HSE06 hybrid DFT run on AgIn2Zr (No. 123) finished: DOS near EF (about ±0.4 eV) = 0.317 states/eV per atom
r2SCAN meta-GGA run on Al2NbPt3 (No. 123), (101)-oriented surface, 5.5 Å film finished: surface energy = 1.57 J m⁻²
TASK run on Hf2Se4Te2Zr (No. 8), freestanding sheet, 2 layers finished: computed Eg = 0.60 eV
rev-vdW-DF2 run on BiLuOS2 (No. 129) finished: atomic volume = 21.0 Å³ per atom